Calculated properties

r2SCAN+U predicts that monoclinic Cu$_{2}$NiWO$_{5}$ [C2, monoclinic] has a magnetic moment per atom of 0.00 μB per atom. r2SCAN gives orthorhombic InNbWN$_{4}$ [Pmma, orthorhombic] (remark: the magnetic order is undecided) a magnetic moment per atom of 0.00 μB per atom.